CoSiO3 [Pbca] by r2SCAN+U → magnetic moment 0.00 Bohr magnetons per atom
Ag8Al2Sn [No. 12] by DFT-r2SCAN → Fermi-level density of states g(E_F) in the presence of SOC 0.26 per eV per atom
CuC5O2N2H3Br [No. 26] by r2SCAN+rVV10 → C_abs/V of a small sphere in water (400–700 nm) 4.3 μm²/μm³, C_abs/V of a small sphere in water (700–1350 nm) 1.1 μm²/μm³
Ba12RhAu5 [No. 12] by r2SCAN+rVV10 → cell volume per atom 47.4 A^3/atom
Cu8Zn3 [No. 12] by DFT-r2SCAN → plasma energy ħω_p 8.79 eV, r.m.s. Fermi speed 11.4 ×10⁵ m/s, product of electrical resistivity ρ and carrier mean free path λ 7.43 ×10⁻¹⁶ Ω m², smallest principal plasma frequency 8.11 eV, Drude plasma energy (maximum over directions) 9.41 eV, ρλ product along the best axis 6.66 ×10⁻¹⁶ Ω m²
CaCuP [P-6m2] by DFT-r2SCAN (remark: metallic, and in good metals electrons carry most of the heat) → ratio of bulk to shear moduli (K/G) 1.56, longitudinal acoustic velocity 6.10 km s⁻¹, shear wave velocity 3.59 km s⁻¹, mean sound speed 3.98 km s⁻¹, Debye temperature T_D 448 K, theoretical minimum κ_L 1.1 W/(m K)
La2NiCu [No. 38] by DFT-r2SCAN → cell volume per atom 24.1 A^3/atom
Pr2MgGe2 [No. 127] by DFT-r2SCAN → n(Pr 5d) per atom summed over filled states 2.3, E_F-referenced center of mass of the occupied Pr 5d partial DOS -1.83 eV, n(Ge 4s) per atom summed over filled states 1.4, E_F-referenced center of mass of the occupied Ge 4s partial DOS -8.34 eV, n(Ge 4p) per atom summed over filled states 3.1, E_F-referenced center of mass of the occupied Ge 4p partial DOS -2.22 eV
CoPtZn2 [Fm-3m] by DFT-r2SCAN → R at λ = 450 nm 59 %, R at λ = 550 nm 63 %, R at λ = 633 nm 70 %, R at λ = 650 nm 70 %
Ta5Mo2 [P-1] by DFT-r2SCAN → real part of the dielectric function at 633 nm -2.4, imaginary part of the dielectric function at 633 nm 21
RhPt7Cu4 [No. 164] by DFT-r2SCAN → E_f -0.12 eV atom⁻¹
La3PdPt2Sn3 [No. 189] by DFT-r2SCAN → ρλ figure of merit along the worst transport axis 50.8 ×10⁻¹⁶ Ω m²